When I replacing Cl (site 1 of 2) in AuCl2Cs4H (space group P2/m) (1 of 8 replaced) is calculated with r²SCAN, the substitution energy E_sub is 0.70 eV.